{"compound": "GeO₂/Ge(111) stack", "system": "Ge atom (bonded to 4 Ge at 2.44 to 2.46 Å; 7.6 Å into the Ge from the interface) in a stack", "method": "PBEsol ΔSCF on HSE06 geometries", "remark": "atoms' shifts narrowly missed their lab check; one small model of the interface", "Ge 2p chemical shift from the average binding energy in the bulk-like region of the elemental Ge [eV]": 0.00, "Ge 2p binding-energy shift in the initial-state approximation, referenced to the mean line inside the germanium [eV]": 0.00, "screening contribution to the Ge 2p binding energy shift relative to the average in the interior of the Ge layer [eV]": 0.00}
{"compound": "H loss from cyclo[C(CCH₃)CCHCHCH]* to the surface, giving cyclo[C(CCH₃)CCCHCH]* + H*, on Ni/Si-terminated NiSi(111)", "method": "rev-vdW-DF2", "C-H separation at the saddle point for the dissociating bond [angstrom]": 1.66, "absolute value of the transition-state imaginary frequency, frozen slab [1/cm]": 890, "total net Bader charge of the adsorbed species in the TS geometry [e]": -2.39, "zero-point energy correction to the forward activation energy [eV]": -0.17}